Computed values

r2SCAN, from the Fermi surface gives MgNiCu (No. 63) a mean plasma frequency of 5.49 eV.

r²SCAN predicts that a (01-12)-oriented Ba3Er4O9 surface (No. 155) has an E_surf of 0.95 J/m2.

r2SCAN+U predicts that sarcopside-type Ni3(PO4)2 has a MFP above which phonons contribute half of κL at 300 K from the Boltzmann transport equation with r²SCAN+U of 48.5 nm and a four-phonon contribution to the total scattering rate of heat-carrying phonons at 300 K (BTE, r2SCAN+U) of 3.5 %.

r²SCAN predicts that Tb7Cu3Te12 (No. 157) has a formation energy from the elements of -1.33 eV atom⁻¹.

r²SCAN predicts that NaPtGaO4 (No. 74) has a V/N of 11.1 Å³/atom.

r2SCANh gives distorted-rutile NbO2 (No. 88) a static dielectric constant of 25.7. As measured, it has a static permittivity of 28 (low-temperature phase (distorted rutile), in the basal plane, 298 K, IR reflectance oscillator fit).

r²SCAN gives In2TeSe (No. 187) a compression modulus of 17 GPa.

r2SCAN+U predicts that SrMgNi(PO4)2 (No. 2) has a compression modulus of 82 GPa.